{"formula": "monoclinic Ba2CuAuAs2", "sg": "C2/m, No. 12", "xc": "GAM", "remark": "doubtful: it includes the strain energy of another functional's geometry", "mixing enthalpy with respect to P63/mmc BaCuAs and P63/mmc BaAuAs [meV per atom]": 3.124}